DFT results

Q: What does r2SCAN + SOC give for lithium zinc germanate (Li₂ZnGeO₄) (#7)?
A: The SOC-induced valence-band spin splitting is 0.00 meV and the CB spin splitting is 0.00 meV.